Crystal, Symmetry, Theory, Result
LaTaAsO, P4/nmm, r2SCAN, occupation n_5d per La atom 1.4; DOS-weighted average of E − E_F over occupied La 5d states -3.84 eV; occupation n_4f per La atom 0.2; DOS-weighted average of E − E_F over occupied La 4f states -2.97 eV; occupation n_5d per Ta atom 4.0; DOS-weighted average of E − E_F over occupied Ta 5d states -2.01 eV
Ba₃GeO₅, R3m, r2SCAN, occupation n_5p per Ba atom 5.9; centre of gravity of the occupied Ba 5p states with respect to the top of the valence band -11.21 eV; occupation n_4s per Ge atom 0.5; centre of gravity of the occupied Ge 4s states with respect to the top of the valence band -6.56 eV; occupation n_4p per Ge atom 1.0; centre of gravity of the occupied Ge 4p states with respect to the top of the valence band -3.83 eV
MnV2O4, I41/a, r²SCAN+U, occupation n_3d per Mn atom 5.2; centre of gravity of the occupied Mn 3d states with respect to the top of the valence band -3.01 eV; occupation n_3d per V atom 3.1; centre of gravity of the occupied V 3d states with respect to the top of the valence band -2.39 eV; occupation n_2p per O atom 5.1; centre of gravity of the occupied O 2p states with respect to the top of the valence band -4.60 eV
Y-Pd-Ga compound Y₆Pd₁₃Ga₄, Im3̄m, r2SCAN, occupation n_4p per Ga atom 2.2; DOS-weighted average of E − E_F over occupied Ga 4p states -3.42 eV
lanthanum gallium germanide La₄Ga₂Ge₅, P2/m, r2SCAN, occupation n_4p per Ga atom 2.1; DOS-weighted average of E − E_F over occupied Ga 4p states -2.83 eV; occupation n_4s per Ge atom 1.4; DOS-weighted average of E − E_F over occupied Ge 4s states -8.23 eV; occupation n_4p per Ge atom 2.7; DOS-weighted average of E − E_F over occupied Ge 4p states -2.45 eV
La2CuMnO6, C2/m, r²SCAN+U, occupation n_5d per La atom 1.1; centre of gravity of the occupied La 5d states with respect to the top of the valence band -3.03 eV; occupation n_4f per La atom 0.2; centre of gravity of the occupied La 4f states with respect to the top of the valence band -2.16 eV; occupation n_3d per Cu atom 9.1; centre of gravity of the occupied Cu 3d states with respect to the top of the valence band -3.78 eV
La-Ag compound La₂Ag, I4/mcm, r2SCAN, occupation n_5d per La atom 2.3; DOS-weighted average of E − E_F over occupied La 5d states -0.94 eV; occupation n_4f per La atom 0.1; DOS-weighted average of E − E_F over occupied La 4f states -0.83 eV; occupation n_4d per Ag atom 9.7; DOS-weighted average of E − E_F over occupied Ag 4d states -5.19 eV
PtSiSb, P2₁/c, r2SCAN, occupation n_5p per Sb atom 3.3; centre of gravity of the occupied Sb 5p states with respect to the top of the valence band -3.62 eV
K2PaI8, C2/m, r²SCAN+rVV10, occupation n_3p per K atom 6.0; DOS-weighted average of E − E_F over occupied K 3p states -14.16 eV; occupation n_6d per Pa atom 2.8; occupation n_5f per Pa atom 1.7; DOS-weighted average of E − E_F over occupied Pa 5f states -2.31 eV; occupation n_5p per I atom 5.2
Y4CoCr3O12, P-1, r²SCAN+U, occupation n_2p per O atom 5.0; centre of gravity of the occupied O 2p states with respect to the top of the valence band -3.32 eV
palladium selenide Pd₄Se, P4̄2₁c, r2SCAN, occupation n_4d per Pd atom 9.3; DOS-weighted average of E − E_F over occupied Pd 4d states -2.53 eV; occupation n_4p per Se atom 4.1; DOS-weighted average of E − E_F over occupied Se 4p states -6.03 eV
Sr2Pd5Ge3, Ibam, r2SCAN, occupation n_4d per Pd atom 9.4; DOS-weighted average of E − E_F over occupied Pd 4d states -3.25 eV; occupation n_4s per Ge atom 1.5; DOS-weighted average of E − E_F over occupied Ge 4s states -8.87 eV; occupation n_4p per Ge atom 3.0; DOS-weighted average of E − E_F over occupied Ge 4p states -3.21 eV